Within r2SCAN on HSE06 geometries, a vacancy on the Si sublattice paired with a P-for-Si substitution in alpha-quartz O2Si (charge 0, spin 1/2, about C1 symmetry, nucleus: O with 1 O at 1.33 Å and 1 Si at 1.69 Å, part of the defect, 1.33 Å from the atom with the most spin) (remark: in a test radical the isotropic part was over 25% off the all-electron value) is found to have a Fermi contact hyperfine coupling a_iso of ¹⁷O of -39.5 MHz and an anisotropic ¹⁷O hyperfine coupling constant b (A∥ = a + 2b) of -50.2 MHz. An O self-interstitial in monoclinic HfO2 (space group No. 14) (charge +1, spin 1/2, about C1 symmetry, nucleus: O with 3 Hf at 2.05 to 2.13 Å and 1 O at 2.30 Å, 2.3 Å from the atom with the most spin) was studied in r2SCAN on HSE06 geometries (remark: in a test radical the isotropic part was over 25% off the all-electron value), where its Fermi contact hyperfine coupling a_iso of ¹⁷O equals -26.7 MHz and its anisotropic ¹⁷O hyperfine coupling constant b (A∥ = a + 2b) equals -18.7 MHz. Within PBEsol on HSE06 geometries, an O self-interstitial paired with a C-for-Al substitution in alpha-Al2O3 (space group No. 167) (charge +2, spin 1/2, about C1 symmetry, nucleus: O with 4 Al at 1.84 to 2.10 Å, 2.27 Å from the atom with the most spin) is found to have a Fermi contact hyperfine coupling a_iso of ¹⁷O of -17.6 MHz, an anisotropic ¹⁷O hyperfine coupling constant b (A∥ = a + 2b) of -17.3 MHz, a CQ(¹⁷O) of 2.55 MHz and an integrated spin magnetization in the atom's Voronoi volume of 0.105 electrons.